Computed values

Task: estimate the r2SCAN+rVV10 result for the (110) face of ordered SbBr2.5Cl0.5 (P1, triclinic).
Answer: surface energy 0.11 J/m²

Q: What does r²SCAN give for Ni2Be3Si (P3m1)?
A: The formation energy is -0.33 eV per atom.